Calculated properties

We ran PBEsol ΔSCF on r2SCAN+rVV10 geometries on a surface Hf atom (bonded to 6 O, and to F of the adsorbate; 1.7 Å below the adsorbate-free surface's top heavy atom; Hf-O 2.12 to 2.26 Å, Hf-adsorbate F 1.97 Å; one of 2 alike) beside reacted NF3 (split into FN (on O) and 2 × F (on Hf)) on hydroxylated monoclinic HfO2(-111), with 2.3 terminal OH and 2.3 bridging OH per nm² (coverage 0.76 per nm²) (remark: its lab check passed, but had no case like this; its calibration, in a metal, may not carry over; other products may be lower; less sure for a transition metal in a compound) and found that its core-level Hf 4f7/2 binding energy (from the vacuum level of the adsorbate-free surface, calibrated to one measured line) is 21.01 eV.